Calculated properties

At the r2SCAN+rVV10 level, Cd substituting for Zn in Hg3ZnS4 in P-43m (1 in 4) shows a theoretical max. energy gap near EF of 0.308 eV and a theoretical electronic gap between occupied and empty levels of 0.308 eV.